DFT results

r2SCAN predicts that a near-interface interstitial H atom in the Al2O3-on-Al0.25Ga0.75N(0001) stack (5.0 Å into the Al0.25Ga0.75N from interface 2, the N face, (000-1), of Al0.25Ga0.75N against Al2O3, bonded to 1 N at charge +1, bonded to 1 Al + 2 Ga at charge -1) (remark: one site in one model; one charge is only metastable; the same calculation in HSE06 missed its lab check) has an ε(+1/0) − E_VBM, Al0.25Ga0.75N of 3.21 eV.
TASK predicts that an Al vacancy near the interface of SiO2 on the polar faces of Al0.25Ga0.75N (0.6 Å into the Al0.25Ga0.75N from interface 1, the metal face, (0001), of Al0.25Ga0.75N against SiO2, at a site bonded to 3 N + 1 O) (remark: one site in one model; a metastable level in HSE06; includes a wider rearrangement of the stack; a broken-symmetry spin state; the same calculation in HSE06 missed its lab check) has an ε(+1/0) − E_VBM, Al0.25Ga0.75N of 1.36 eV.